crystal & symmetry & method & formation energy from the elements [eV/atom] \\
\hline
Cr2Ge2Th & I4/mmm & r2SCAN & -0.52 \\